DFT results

Calculations on an unsaturated bond on a Ga atom bonded to three N atoms, close to the interface of Al2O3 on Al0.25Ga0.75N(0001) (0.9 Å into the Al0.25Ga0.75N from interface 1, the Ga face, (0001), of Al0.25Ga0.75N against Al2O3, total charge 0, reaction: Ga• + H2 → Ga-H + H) with HSE06 (remark: one path at one site in one model; the end was held apart, and is no minimum; not checked against measurements) yield an energy of the final state relative to the neutral dangling bond alone and H2 in the gas of 1.50 eV.

With r2SCAN+rVV10, we obtain for an isolated Mo adatom on W(110) with 25% Ga in the top layer (remark: the added element's arrangement is assumed) a distance to the nearest W atom (at the easiest hop's saddle) of 2.29 Å, a height above the clean surface's outermost atom (at the easiest hop's saddle) of 1.45 Å, a Bader charge (at the easiest hop's saddle) of 0.04 e and a magnitude of its Hirshfeld spin moment (at the easiest hop's saddle) of 0.10 μB.